First-principles data

- Pr3NbO7 in Cmcm, (110) surface, ending in half a plane of O over O and, on the other side, ending in half a plane of O over 3 O: DFT-r2SCAN average surface energy of the two slab faces 0.93 J/m², half the trace of the mean surface stress tensor (tensile positive) 1.5 N/m